{"compound": "BiNiO3", "space_group": "No. 161", "system": "uniaxial strain ∥ [0001]: +2%", "method": "GAM", "E(ε) − E(0) [meV atom⁻¹]": 1.330, "tension-positive uniaxial stress [GPa]": 2.035}